First-principles data

At the r²SCAN+U level, FrV(SO4)2 (P-3) shows a fully spin-polarised energy range at the top of the valence band of 1.56 eV and an opposite-spin conduction band edge above the CBM of 1.29 eV.
According to r²SCAN+U, Ba3GaPu2O9 (P3) has a fully spin-polarised energy range at the top of the valence band of 0.92 eV and an opposite-spin conduction band edge above the CBM of 0.48 eV.
According to r²SCAN+U, ZnVF6 (P-1) has a fully spin-polarised energy range at the top of the valence band of 1.90 eV and an opposite-spin conduction band edge above the CBM of 0.74 eV.
According to r²SCAN+U, Ca1 Ni2 O18 P4 V2 (Pmc2_1, #26) has a fully spin-polarised energy range at the top of the valence band of 0.16 eV and an opposite-spin conduction band edge above the CBM of 0.12 eV.
According to r²SCAN+U, Cu3 F8 Rb2 (C2/m, #12) has a fully spin-polarised energy range at the top of the valence band of 0.00 eV and an opposite-spin conduction band edge above the CBM of 2.34 eV.
At the DFT-r2SCAN level, F12 Os1 Tl6 (P-1, #2) shows a fully spin-polarised energy range at the top of the valence band of 0.66 eV and an opposite-spin conduction band edge above the CBM of 0.03 eV.
At the DFT-r2SCAN level, TlGd(SeO4)2 (P-3m1) shows a fully spin-polarised energy range at the top of the valence band of 0.00 eV and an opposite-spin conduction band edge above the CBM of 0.14 eV.
At the DFT-r2SCAN level, Am1 F6 Fr2 (P-3m1, #164) shows a fully spin-polarised energy range at the top of the valence band of 2.12 eV and an opposite-spin conduction band edge above the CBM of 1.90 eV.
At the r²SCAN+U level, TlNiAu2O6 (C2/c) shows a fully spin-polarised energy range at the top of the valence band of 0.05 eV and an opposite-spin conduction band edge above the CBM of 1.01 eV.
According to r²SCAN+rVV10, C4H14Cl4CuN2 (P21/c) has a fully spin-polarised energy range at the top of the valence band of 0.53 eV and an opposite-spin conduction band edge above the CBM of 3.76 eV.
According to DFT-r2SCAN, As1 Li1 O6 Pu1 (P-1, #2) has a fully spin-polarised energy range at the top of the valence band of 0.49 eV and an opposite-spin conduction band edge above the CBM of 0.33 eV.
According to DFT-r2SCAN, Cr4 Ni1 S8 Zn1 (F-43m, #216) has a fully spin-polarised energy range at the top of the valence band of 0.26 eV and an opposite-spin conduction band edge above the CBM of 0.38 eV.
According to r²SCAN+rVV10, C13H10CuN2O6 (P-1) has a fully spin-polarised energy range at the top of the valence band of 0.38 eV and an opposite-spin conduction band edge above the CBM of 0.47 eV.
At the r²SCAN+U level, B2 Cu3 H3 O15 P3 (Cc, #9) shows a fully spin-polarised energy range at the top of the valence band of 0.11 eV and an opposite-spin conduction band edge above the CBM of 0.16 eV.
At the r²SCAN+U level, Cl6 Cu1 Ni1 Tl2 (I4/mmm, #139) shows a fully spin-polarised energy range at the top of the valence band of 0.20 eV and an opposite-spin conduction band edge above the CBM of 1.23 eV.
At the r²SCAN+U level, Cs2UI2Br4 (I4/mmm) shows a fully spin-polarised energy range at the top of the valence band of 0.31 eV and an opposite-spin conduction band edge above the CBM of 1.00 eV.
According to r²SCAN+U, Mg1 Mn6 Nb4 O18 (P3, #143) has a fully spin-polarised energy range at the top of the valence band of 0.11 eV and an opposite-spin conduction band edge above the CBM of 1.23 eV.
According to r²SCAN+U, F6 In1 K1 Ni1 (P-31c, #163) has a fully spin-polarised energy range at the top of the valence band of 0.15 eV and an opposite-spin conduction band edge above the CBM of 0.06 eV.
At the r²SCAN+U level, Br4 Cs2 F2 U1 (C2/m, #12) shows a fully spin-polarised energy range at the top of the valence band of 1.08 eV and an opposite-spin conduction band edge above the CBM of 0.64 eV.
According to DFT-r2SCAN, B1 Cs1 S4 U1 (P2_1/m, #11) has a fully spin-polarised energy range at the top of the valence band of 0.62 eV and an opposite-spin conduction band edge above the CBM of 0.85 eV.
At the r²SCAN+U level, Li2 O10 Si3 V3 (C2/c, #15) shows a fully spin-polarised energy range at the top of the valence band of 0.01 eV and an opposite-spin conduction band edge above the CBM of 0.22 eV.
According to r²SCAN+U+rVV10, Cl6 Cs1 V1 Y1 (P312, #149) has a fully spin-polarised energy range at the top of the valence band of 2.44 eV and an opposite-spin conduction band edge above the CBM of 0.00 eV.
At the r²SCAN+rVV10 level, C18H14Cl2CoN4 (Pc, #7) shows a fully spin-polarised energy range at the top of the valence band of 0.76 eV and an opposite-spin conduction band edge above the CBM of 1.01 eV.
According to r²SCAN+U, C2 Ca1 O6 V1 (R-3, #148) has a fully spin-polarised energy range at the top of the valence band of 2.93 eV and an opposite-spin conduction band edge above the CBM of 0.20 eV.
According to r²SCAN+U+rVV10, Br8 Cr1 Na5 (Cmmm, #65) has a fully spin-polarised energy range at the top of the valence band of 0.01 eV and an opposite-spin conduction band edge above the CBM of 1.60 eV.
At the r²SCAN+U level, Cu1 Dy2 Ge4 O12 (P-1, #2) shows a fully spin-polarised energy range at the top of the valence band of 0.17 eV and an opposite-spin conduction band edge above the CBM of 1.11 eV.
At the r²SCAN+U level, Cs2 F6 Li1 W1 (Pmmn, #59) shows a fully spin-polarised energy range at the top of the valence band of 3.66 eV and an opposite-spin conduction band edge above the CBM of 0.47 eV.
According to DFT-r2SCAN, TlCeP2S6 (P21/c) has a fully spin-polarised energy range at the top of the valence band of 0.84 eV and an opposite-spin conduction band edge above the CBM of 0.81 eV.
According to r²SCAN+rVV10, C12H12Cl4N2O2Pu (P-1, #2) has a fully spin-polarised energy range at the top of the valence band of 0.14 eV and an opposite-spin conduction band edge above the CBM of 0.30 eV.
According to r²SCAN+U+rVV10, KCaVCl6 (P-31c) has a fully spin-polarised energy range at the top of the valence band of 1.02 eV and an opposite-spin conduction band edge above the CBM of 1.22 eV.
According to DFT-r2SCAN, Am1 Hf1 K1 O6 Zr1 (Cm, #8) has a fully spin-polarised energy range at the top of the valence band of 1.30 eV and an opposite-spin conduction band edge above the CBM of 2.23 eV.
At the r²SCAN+U level, F6 Fe1 Na1 (P4_2nm, #102) shows a fully spin-polarised energy range at the top of the valence band of 0.25 eV and an opposite-spin conduction band edge above the CBM of 0.26 eV.